Computed values

[hybrid DFT (HSE06)] diamond cubic Si (Fd-3m), Mg on Si's site, charge +1, spin 3/2, about Td symmetry, nucleus: Si with 4 Si at 2.35 to 2.36 Å, 7.73 Å from the atom with the most spin, mean of 12 alike: net spin on the atom (in its Voronoi cell) = 0.016 electrons, net s spin on the atom (in its PAW sphere) = 0.001 electrons, net p spin on the atom (in its PAW sphere) = 0.007 electrons, net d spin on the atom (in its PAW sphere) = 0.001 electrons